Crystal; System; Method; Remark; Result
N_O defect in a-In-Ga-Zn-O with a cation ratio of In:Ga:Zn = 1:2:1; mean over sites, E_F = E_c, versus ½N2 and ½O2; DD-PBE0; "a learned potential made the glass; not checked against measurements, and a related check on crystals missed"; "formation energy (charge +1) 6.10 eV; formation energy (charge -1) 3.23 eV"
HCOO adsorbed on Co(0001); -; rev-vdW-DF2; this method missed its lab check; formation energy (against H2O(g), CH4(g) and H2(g)) 1.01 eV
CH3NC(CH3)O adsorbed on Ru(0001); -; RPBE//rev-vdW-DF2; the same calculation in rev-vdW-DF2 missed its lab check; formation energy (against CH4(g), NH3(g), H2O(g) and H2(g)) 3.53 eV
F on O's site in amorphous Ga-Zn oxide (Ga:Zn = 5:1); at an O site originally bonded to Ga at 1.83 Å, Ga at 1.84 Å, Ga at 1.92 Å, Fermi level at the conduction band minimum, against ½F2 and ½O2; DD-PBE0; "a learned potential made the glass; not checked against measurements; one site in one model"; formation energy (charge +1) 1.55 eV
cyclo[SiSiSi](ads) on Ir(111); -; optB88-vdW//rev-vdW-DF2; "the same calculation in rev-vdW-DF2 missed its lab check; an adsorbate's atoms are at most weakly bonded to each other"; formation energy (against SiH4(g) and H2(g)) -4.02 eV
O_i defect in amorphous In-Ga-Zn oxide, cation ratio In:Ga:Zn = 3:1:1; site giving a peroxo group in the 0 state, bound through one O to two In at 2.11 and 2.11 Å and through the other to Zn at 2.06 Å and In at 2.15 Å, E_F at the CB edge, μ_O taken from ½O2; DFT-HSE06; "a learned potential made the glass; not checked against measurements, and a related check on crystals missed; one site in one model"; "formation energy (charge 0) 0.74 eV; formation energy (charge -2) -0.86 eV"
Ta(HF)N adsorbed on N-terminated ε-TaN(10-11); -; r²SCAN+rVV10//rev-vdW-DF2; "the same calculation in rev-vdW-DF2 missed its lab check; some starts fell apart, so it may be short-lived"; formation energy (against Ta(s), HF(g), NH3(g) and H2(g)) -0.23 eV
HCO adsorbed on the Mo(110) surface; -; optB88-vdW//rev-vdW-DF2; the same calculation in rev-vdW-DF2 missed its lab check; formation energy (against CH4(g), H2O(g) and H2(g)) 0.16 eV
interstitial O near the interface of amorphous HfO2 on amorphous InGaZnO4; 3.9 Å into the amorphous HfO2 from interface 1, bonded to 3 Hf + 1 O at charge +2, bonded to 3 Hf at charge -2, Fermi level at the VBM of amorphous InGaZnO4, against O2 molecules; DFT-HSE06; "one site in one model; not checked against measurements"; formation energy (charge +1) -1.44 eV
CH adsorbed on Si-terminated tetragonal MoSi2(112) precovered with 7.3 Si per nm²; 1.24 nm² cell; RPBE//rev-vdW-DF2; "the same calculation in rev-vdW-DF2 missed its lab check on clean surfaces; the search may have missed a lower arrangement of the layer"; formation energy (against CH4(g) and H2(g)) 1.54 eV
near-interfacial V_O in an amorphous ZrO2/Al2O3 bilayer, both layers amorphous; 5.7 Å into the a-ZrO2 layer from interface 1, bonded to 3 Zr, E_F at E_V(a-ZrO2), reference: O2 molecules; DFT-r2SCAN; "one site in one model; a lower structure may be missing; not checked against measurements"; formation energy (charge +2) -0.91 eV
Ru(tmm)(CO) adsorbed on Ru/Si-terminated CsCl-type RuSi(110); tmm: trimethylenemethane; rev-vdW-DF2; this method missed its lab check; formation energy (against Ru(s), CH4(g), H2O(g) and H2(g)) 5.13 eV
near-interface V_O in a Hf0.5Zr0.5O2/SiO2/Si(001) heterostructure; 2.3 Å into the amorphous SiO2 from interface 3, the second interface of SiO2 with Hf0.5Zr0.5O2, at a site bonded to 2 Si, Fermi level at the VBM of Si, against O2 molecules; HISS; "one site in one model; includes a wider rearrangement of the stack; not converged with the cell's size; not checked against measurements"; formation energy (charge +2) 5.65 eV
Ti(CH3)CpCl2 adsorbed on Al-terminated Al3Ti(110); -; optB88-vdW//rev-vdW-DF2; the same calculation in rev-vdW-DF2 missed its lab check; formation energy (against Ti(s), CH4(g), HCl(g) and H2(g)) 1.70 eV
ZrI2 adsorbed on Si-terminated ZrSi2(021) (axes c < a < b); -; rev-vdW-DF2; this method missed its lab check; formation energy (against Zr(s), HI(g) and H2(g)) -4.70 eV
substitutional nitrogen impurity (N_O) in an amorphous oxide of In and Ga in the atomic ratio 1:1; E_F = E_C, referenced to ½N2 and ½O2, O site with neighbors Ga (1.89 Å), Ga (1.92 Å), In (2.16 Å) and Ga (2.20 Å) in the pristine host; DFT-r2SCAN; "a learned potential made the glass; not checked against measurements, and a related check on crystals missed; one site in one model"; formation energy (charge -1) 4.11 eV